First-principles data

| Compound | Symmetry | Functional | ε_elec from r2SCAN | lab value |
|---|---|---|---|---|
| NaLiV2Mo2O12 | Cm | r2SCAN | 4.21 | - |
| LaMg2TaN4 | P3_121 | r2SCAN | 5.70 | - |
| Ga4Si2As2TeSe3 | P3m1 | r2SCAN | 8.56 | - |
| LiAg2VS4 | Pmn2_1 | r2SCAN | 8.42 | - |
| K4Pr2Se3S4 | P2 | r2SCAN | 5.06 | - |
| Ga2Ti6O13 | C2/m | r2SCAN | 5.76 | - |
| ZnAl2SiAs4 | I-42m | r2SCAN | 9.47 | - |
| Na2BiAsS4 | P1 | r2SCAN | 7.37 | - |
| Sr2MgTeO6 | I4/m | r2SCAN | 3.46 | - |
| MgB2Se4 | I-4 | r2SCAN | 6.26 | - |
| AgCuHgZnBr6 | P2221 | r2SCAN | 4.48 | - |
| Cs2HfO3 | Cmcm | r2SCAN | 3.28 | - |
| TiGeCl6 | R3 | r2SCAN | 4.99 | - |
| orthorhombic zinc germanium dinitride | - | r2SCAN | 5.52 | - |
| strontium tungsten oxide | P2_1/c | r2SCAN | 3.12 | - |
| pyrite-type MgSe2 | Pa-3 | r2SCAN | 6.43 | - |
| Sr3Ti2Ge(BO3)6 | P-1 | r2SCAN | 3.48 | - |
| MgAl2GeN4 | Pmn21 | r2SCAN | 4.41 | - |
| MgCdSi2As2P2 | P1 | r2SCAN | 9.28 | - |
| FeSeS | Pmn2_1 | r2SCAN | 16.87 | - |
| SbBO4 | I41/amd | r2SCAN | 4.15 | - |
| MgNb2O4 | Pnnm | r2SCAN | 8.29 | - |
| wurtzite GaAs | P63mc | r2SCAN | 11.07 | GaAs (F-43m): electronic permittivity 10.88 (300 K, derived from static permittivity and phonon energies by Lyddane-Sachs-Teller relation) |
| calcium titanium trioxide | R3c | r2SCAN | 5.22 | CaTiO3 (Pnma): electronic permittivity 6 (square of refractive index) |
| CdGa4ON4 | P6_3mc | r2SCAN | 5.62 | - |
| Mg3Ga3N5 | P2/m | r2SCAN | 5.23 | - |
| BaTaNbO6 | P3 | r2SCAN | 3.81 | - |
| smirnite (Bi2O2(TeO3)) | - | r2SCAN | 5.15 | - |
| CaPb4Te5 | I4/m | r2SCAN | 17.17 | - |
| Sr2ZrTi(BO3)4 | P-1 | r2SCAN | 3.46 | - |
| AgTaI6 | R-3 | r2SCAN | 9.33 | - |
| 2H-molybdenum(IV) telluride | P6_3/mmc | r2SCAN | 15.45 | electronic permittivity 8.4 (2H, along c, 77 K, derived from reflectance at 1.6 um, liquid-nitrogen temperature) |